Simulation summary

With DFT (LDA), we obtain for Ga4Te2SeS (space group P3m1) a formation enthalpy of -0.43 eV per atom.
With DFT (LDA), we obtain for SnZnO2 (space group P4/nmm) (remark: doubtful: it includes the strain energy of another functional's geometry) a formation enthalpy of -1.38 eV per atom.
Calculations on Ge$_{3}$C (space group P$\bar{3}$m1) with PET-MAD-S 1.6 (machine-learned potential) yield a formation enthalpy of 0.55 eV per atom.
Calculations on AgInB2C2 (space group P-3m1) with PET-OMat-S (machine-learned potential) yield a formation enthalpy of 0.36 eV per atom.
Calculations on zinc-blende PbTe with DFT-PBEsol (remark: doubtful: it includes the strain energy of another functional's geometry) yield a formation enthalpy of -0.09 eV per atom. In the lab, PbTe (Fm-3m) shows a formation enthalpy of -70.7 kJ/mol (298 K).
With DFT-PBE, we obtain for Cd2InPO2 (space group I4/mmm) a formation enthalpy of -0.53 eV per atom.
With PET-OMat-S (machine-learned potential), we obtain for Au$_{4}$PbGeP$_{4}$ (space group Amm2) a formation enthalpy of -0.09 eV per atom.
Calculations on Ba2FeTaO6 (space group P4/mmm) with DFT (r2SCAN) (remark: doubtful: it includes the strain energy of another functional's geometry) yield a formation enthalpy of -2.92 eV per atom.
With PET-OMAD-S (machine-learned potential), we obtain for ScAlBN$_{3}$ (space group P3m1) a formation enthalpy of -1.05 eV per atom.
Calculations on NbO$_{2}$ (space group Fm$\bar{3}$m) with DFT (r2SCAN) yield a formation enthalpy of -2.59 eV per atom. In the lab, NbO2 (I41/a) shows a formation enthalpy of -796.6 kJ/mol, or -2.752 eV/atom (298 K).
Calculations on PbSnTe3 (space group R3m) with rev-vdW-DF2 yield a formation enthalpy of -0.20 eV per atom.
Calculations on WMo$_{7}$N$_{8}$ (space group P3m1) with MACE-MPA-0 (machine-learned potential) yield a formation enthalpy of -0.36 eV per atom.